Within r2SCAN, Cl replacing N (next to 2 Hf, 2 Ta and 2 Zr) in Ta₂Zr₃HfN₆ in Cm (1 in 18) (remark: doubtful) is found to have a substitution energy of 4.9 eV.
Ir replacing Si in Bi₄Si₃O₁₂ (bismuth orthosilicate) in I4̄3d (1 in 6) was studied in HSE06, where its calculated gap between filled and empty levels equals 2.465 eV, its net spin moment of the cell equals 3 μB and its largest spin moment on one atom equals 1.828 μB.
Within LDA, ZrMnZnCu3 in R3m is found to have a formation energy of 0.0 eV per atom.
Pt₆Mg₂B in Fm3̄m was studied in LDA, where its density of states within about 0.4 eV of the Fermi level equals 0.511 states/eV per atom.
Within r2SCAN+rVV10, the (110) surface of Co2ZnSi in P4/mmm (3.8 Å film) is found to have a work function of 4.9 eV.
the In₂AgNi₂ (112̄0) surface in P3m1 (6.4 Å film) was studied in HSE06, where its density of states within about 0.2 eV of the Fermi level equals 0.442 states/eV per atom.
the Nb₂Mg₂O₇ (110) surface in C2/m (15.5 Å film) was studied in PET-MAD-S 1.6 (machine-learned potential), where its surface energy equals 0.8 J/m².
Within vdW-DF2, the InAg₈ (100) surface in I4/mmm (17.3 Å film) (remark: doubtful: it includes the strain energy of another functional's geometry) is found to have a surface energy of 0.7 J/m².